Calculated properties

crystal & space group & case & functional & result \\
\hline
cubic Co$_{8}$Fe$_{4}$AlSi$_{3}$ & Pm$\bar{3}$m & (001) in-plane biaxial strain of -1.5% & PET-OMat-S (machine-learned potential) & total energy per atom referenced to zero strain 2.700 meV/atom; average of the two in-plane principal stresses (tension taken as positive) -2.409 GPa \\
orthorhombic CsAgZnSe$_{2}$ & Cmme & using the CsAuZnSe$_{2}$ cell parameters & r²SCAN & calculated VBM–CBM gap 2.27 eV \\